First-principles data

Task: estimate the ωB97X-D3(BJ) result for the gas-phase ligand exchange WF6 + Al(CH3)3 → W(CH3)F5 + Al(CH3)2F.
Answer: activation entropy at 298 K and 1 bar relative to the separated reactants on the singlet surface -172.2 J/(mol K) and zero-point energy correction to the activation enthalpy from separated reactants (singlet pathway) 7.3 kJ mol⁻¹

Q: What does r2SCAN+rVV10 give for H2S on bare low-quartz SiO2(0001) with siloxane bridges (adsorbed without dissociation, 0.70/nm²)?
A: The q_ads (Bader, net) is 0.00 e and the vacuum-level change caused by the adsorbate is 0.07 eV.